{"formula": "ScZrBi", "sg": "P4/nmm", "xc": "PET-OMat-S (machine-learned potential)", "average volume per atom [A^3/atom]": 25}
{"formula": "UCo2P2", "sg": "P4/nmm", "xc": "DFT (PBEsol)", "remark": "doubtful", "density of states within about 0.2 eV of the Fermi energy [states/eV per atom]": 1.367, "degree of spin polarisation around EF [%]": 84.42}
{"formula": "WMoS3Se", "case": "sheet", "xc": "DFT (r2SCAN)", "effective mass of electrons [m_e]": 0.39}
{"formula": "anatase titanium(IV) oxide", "sg": "I41/amd", "case": "(001) biaxial strain, ε = +1%", "xc": "DFT (PBEsol)", "E(ε) − E(0) [meV atom⁻¹]": 1.928, "⟨σ∥⟩ (tension positive) [GPa]": 2.901}
{"formula": "Li6UO6", "sg": "R-3m", "case": "+3% biaxial strain in the (0001) plane", "xc": "r2SCAN+D4", "remark": "without LO-TO splitting", "highest optical phonon frequency at Γ [1/cm]": 703}
{"formula": "Sr2Os4GeP3", "sg": "Amm2", "xc": "DFT (r2SCAN)", "average volume per atom [A^3/atom]": 18}
{"formula": "TiNb2Ru4Al", "sg": "R3m", "case": "R3m atomic arrangement with 25% mixed pairs", "xc": "r2SCAN+SOC", "density of states within about 0.4 eV of the Fermi energy [states/eV per atom]": 0.550}
{"formula": "TaPd6Zn", "sg": "P4/mmm", "case": "at a pressure of 9 GPa", "xc": "r2SCAN+SOC", "remark": "doubtful", "density of states within about 0.2 eV of the Fermi energy [states/eV per atom]": 0.354}
{"formula": "Pb5SnSe6", "sg": "P-3m1", "case": "(11-20) biaxial strain, ε = +3%", "xc": "hybrid DFT (HSE06)", "theoretical band-gap energy [eV]": 0.4}
{"formula": "carbon dioxide-III", "case": "at a pressure of 6 GPa", "xc": "rev-vdW-DF2", "lowest Γ-point phonon frequency excluding acoustic modes (imaginary reported as negative) [1/cm]": 105.8}
{"formula": "Pt2Al3", "sg": "P-3m1", "case": "-1.2% axial strain in the [0001] direction", "xc": "PET-OMat-S (machine-learned potential)", "remark": "without LO-TO splitting", "highest optical phonon frequency at Γ [1/cm]": 355}
{"formula": "CuAlTe2", "sg": "I-42d", "case": "+3% biaxial strain in the (001) plane", "xc": "hybrid DFT (HSE06)", "theoretical minimum direct band gap [eV]": 2.029, "harmonic average of the effective mass of holes over crystal directions [m_e]": 0.312, "E(ε) − E(0) [meV atom⁻¹]": 9.608, "⟨σ∥⟩ (tension positive) [GPa]": 1.756, "lab value": "unstrained CuAlTe2 (I-42d): band gap 2.06 eV (approximate)"}
{"formula": "magnesium dicarbide", "sg": "P42/mnm", "case": "(100) biaxial strain, ε = +1.5%", "xc": "DFT (r2SCAN)", "average volume per atom [A^3/atom]": 13}
{"formula": "C14H14N4O6", "sg": "P-1", "case": "+3% axial strain in the [100] direction", "xc": "HLE16", "theoretical band-gap energy [eV]": 2.1}
{"formula": "Cr2OTeI2", "sg": "Pmmn", "case": "at 1 GPa", "xc": "DFT (r2SCAN)", "density of states within about 0.4 eV of the Fermi energy [states/eV per atom]": 0.591, "degree of spin polarisation around EF [%]": 47.54, "maximum spin magnetic moment on a single atom [μB]": 2.756}
{"formula": "YTaNi2Sn2", "sg": "R3m", "xc": "DFT (PBEsol)", "formation energy [eV atom⁻¹]": -0.5}
{"formula": "TiAgSi2", "sg": "P4/nmm", "xc": "hybrid DFT (HSE06)", "average volume per atom [A^3/atom]": 15}
{"formula": "NiAl2S4", "sg": "C2/m", "xc": "hybrid DFT (HSE06)", "maximum spin magnetic moment on a single atom [μB]": 1.455}
{"formula": "Sn4S5Se2Te", "sg": "P3m1", "case": "-1.5% axial strain in the [11-20] direction", "xc": "HSE06+D3(BJ)", "theoretical band-gap energy [eV]": 0.0}
{"formula": "Pt8Ag", "sg": "I4/mmm", "xc": "DFT (r2SCAN)", "average volume per atom [A^3/atom]": 16}
{"formula": "CsNa2PO4", "sg": "I-42m", "xc": "optB88-vdW", "average volume per atom [A^3/atom]": 16}
{"formula": "In2B2PAs3", "sg": "Cm", "case": "+1.5% biaxial strain parallel to (010), zero out-of-plane strain", "xc": "DFT (r2SCAN)", "average nearest-neighbor distance [Å]": 2.234, "shortest In nearest-neighbour distance [Å]": 2.525, "longest In bond length in the first coordination shell [Å]": 2.654}
{"formula": "GeCl3", "sg": "R-3", "case": "at a pressure of 2 GPa", "xc": "evGW0@r2SCAN", "remark": "doubtful: the result may owe much to the strain of another method's geometry", "reflectance at 589 nm [%]": 7.417, "index of refraction n for 589 nm light": 1.749, "index of refraction n for 193 nm light": 2.089, "extinction coefficient κ (λ = 193 nm)": 0.000}
{"formula": "C5H5ClIAs", "sg": "P21/m", "xc": "DD-r2SCANH", "theoretical band-gap energy [eV]": 4.5}
{"formula": "Ti3Ru3C4", "sg": "P3m1", "xc": "MACE-MPA-0 (machine-learned potential)", "remark": "doubtful: it relaxed to a cell whose proportions differ from the given one's by over 8%", "lowest Γ-point phonon frequency excluding acoustic modes (imaginary reported as negative) [1/cm]": -97.85}
{"formula": "Rb2PdNiH6", "sg": "P-3m1", "case": "lattice parameters set to K2PdNiH6 values", "xc": "hybrid DFT (HSE06)", "bulk modulus B [GPa]": 36}
{"formula": "AgInTeS", "sg": "I212121", "case": "+2% axial strain in the [100] direction", "xc": "DFT (r2SCAN)", "average volume per atom [A^3/atom]": 29}
{"formula": "Ga2AlN3", "sg": "P3m1", "case": "(0001) biaxial strain, ε = -2%", "xc": "hybrid DFT (HSE06)", "cell parameter a [Å]": 3.094, "c lattice constant [Å]": 15.50, "crystal density [g/cc]": 5.390, "average nearest-neighbor distance [Å]": 1.898, "shortest Al nearest-neighbour distance [Å]": 1.884, "longest Al bond length in the first coordination shell [Å]": 1.885}
{"formula": "W3Si2", "sg": "P4/mbm", "case": "+2% biaxial strain in the (001) plane, other dimensions held", "xc": "hybrid DFT (HSE06)", "theoretical band-gap energy [eV]": 0.0}
{"formula": "AlPb2NbO6", "sg": "Amm2", "xc": "mBJ", "harmonic average of the effective mass of holes over crystal directions [m_e]": 0.599}
{"formula": "Fe2Pt3Co7", "sg": "C2/m", "xc": "SevenNet-l3i5 (machine-learned potential)", "formation energy [eV atom⁻¹]": -0.1}
{"formula": "Cu3HgZn", "sg": "C2/c", "xc": "DFT (r2SCAN)", "theoretical band-gap energy [eV]": 0.0}